| Formula | Space group | Case | Method | Remark | Result |
|---|---|---|---|---|---|
| monoclinic AgAuTe (silver gold telluride) | C2/m | (001)-oriented surface, 16.7 Å film | DFT-PBEsol | - | average distance from each atom to its closest neighbor 2.675 Å; film thickness t from the outermost nuclear positions 15.12 Å; min. internuclear distance 2.633 Å |
| hexagonal Pt-In compound Pt3In2 | P63/mmc | Rh_Pt center, 1 in 24 | DFT-r2SCAN | doubtful | ΔE_sub 0.5 eV |
| T′-La2CuO4 | I4/mmm | Sb substituting for Cu, 1 in 5 | r2SCAN+D3(BJ)-ATM | doubtful: the average over energy may be far from the value at the Fermi level itself, and can even change the other way | density of states within about 0.4 eV of the Fermi energy 0.102 states/eV per atom |
| Pd2Cu | I4/mmm | (101) surface, 13.2 Å film | DFT-HSE06 | - | vacuum work function 4.8 eV |